Formula	Symmetry	Theory	L* value	CIELAB a* (+ red, − green)	b* coordinate in CIELAB colour space	CIELAB chroma C*
As₃La₈SbTe₄	R-3m, no. 166	r2SCAN+rVV10	60	-4	-2	5
Ge₂PtRh	P2₁/m, no. 11	DFT-r2SCAN	77	-1	0.00	1
CaEuTe₂	R-3m, no. 166	r2SCAN+rVV10	54	1	-8	8
HfRh₉Sc₂	P4/mmm, no. 123	DFT-r2SCAN	86	1	17	17
TiTaN	Pnma	DFT-r2SCAN	78	-1	3	3
ScRuPdGa	F-43m	DFT-r2SCAN	72	3	-2	4
Ca6In2ON	Fm-3m	DFT-r2SCAN	55	-2	-3	4
CaZr4Pd5	P4/mmm	DFT-r2SCAN	75	4	20	21
AgMg₂Zn	P4/mmm, no. 123	DFT-r2SCAN	94	1	1	2
CsCl-type YTl	Pm-3m	DFT-r2SCAN	84	-2	2	3
In₂Pt₅Rh	Pbam, no. 55	DFT-r2SCAN	85	-3	6	7
Ag₅Th	F-43m, no. 216	DFT-r2SCAN	81	-1	3	3
LaCuP2	Fmm2	DFT-r2SCAN	70	1	-3	3
Ag₅LaMg₇	Imm2, no. 44	DFT-r2SCAN	88	-2	9	9
BaGaIn₂Ru	P4/mmm, no. 123	DFT-r2SCAN	74	3	0.00	3
AgBaSrZn	Amm2, no. 38	DFT-r2SCAN	81	5	6	8
MoTa₂V	P4/mmm, no. 123	DFT-r2SCAN	77	1	0.00	1
GaPt₂	P6₃/mmc, no. 194	DFT-r2SCAN	80	0.00	7	7
Ag₃Mg₄	R-3, no. 148	DFT-r2SCAN	92	-3	-1	4
CuLaPd₂	R-3m, no. 166	DFT-r2SCAN	77	1	6	6
Ag₄Ba₃Mg₄	Immm, no. 71	DFT-r2SCAN	84	1	2	2
Au₂BaPt₃	P6/mmm, no. 191	DFT-r2SCAN	80	0.00	5	5
Nb6NiSn2	P-62m	DFT-r2SCAN	79	0.00	4	4
CuMoNi₆	P4/mmm, no. 123	DFT-r2SCAN	87	-1	1	1
As₂SbSeY₄	P2/m, no. 10	r2SCAN+rVV10	63	-1	-3	3
C₁₈H₈N₅S₂	P2₁/m, no. 11	r2SCAN+rVV10	54	8	21	23
AuLaPt	Imm2, no. 44	DFT-r2SCAN	71	1	-4	4
La2Au4SnSb	P-3m1	DFT-r2SCAN	76	7	3	7
AlNb	P4/mmm, no. 123	DFT-r2SCAN	78	1	8	9
FeRuIrSi	F-43m	DFT-r2SCAN	78	-2	0.00	2
CaIr₅Ti₄	P4/mmm, no. 123	DFT-r2SCAN	77	2	0.00	2
N₄Sc₂YZr	P2/m, no. 10	DFT-r2SCAN	40	-8	-25	27